Computed values

Task: estimate the CAM-B3LYP+SOC result for CsLuTe<sub>2</sub> (space group #194).
Answer: elastic modulus C<sub>33</sub> 56.09 GPa, elastic modulus C<sub>44</sub> 17.09 GPa, VRH Poisson's ratio 0.246, aggregate compressional wave velocity V<sub>P</sub> 2.982 km/s, aggregate shear-wave velocity V<sub>S</sub> 1.730 km/s and Θ<sub>D</sub> (elastic) 168.2 K

Task: estimate the PBEsol result for CaPt<sub>2</sub>GeSi (space group #129) (remark: without LO-TO splitting).
Answer: highest phonon wavenumber at q = 0 (without LO–TO splitting) 388 1/cm

Q: What does r2SCAN give for simple cubic As?
A: The B<sub>0</sub> is 84 GPa.
When As (R-3m) is measured, the bulk modulus is 63.1 GPa (298 K).

Task: estimate the PBEsol+DMFT result for Pd<sub>2</sub>PtNi<sub>3</sub> (space group #166).
Answer: largest lasting magnetic moment of any d shell in the paramagnetic regime 0.474 μB, largest unscreened (instantaneous) d-shell local moment 1.062 μB and mass enhancement factor 2.118

Q: What does rVV10 give for C<sub>6</sub>F<sub>6</sub> (space group #14)?
A: The CBM effective mass is 0.67 m₀.

Q: What does LDA give for SrNiGa6 (space group P4/mmm)?
A: The computed energy band gap is 0.00 eV.

Task: estimate the GW (G₀W₀@HSE06) result for SbN<sub>2</sub>F<sub>5</sub> (space group #71).
Answer: computed energy band gap 9.92 eV

Q: What does HSE06+D3(BJ) give for C<sub>3</sub>H<sub>3</sub>IO<sub>2</sub> (space group #64) (under 1.5 GPa pressure)?
A: The computed direct band gap is 3.450 eV.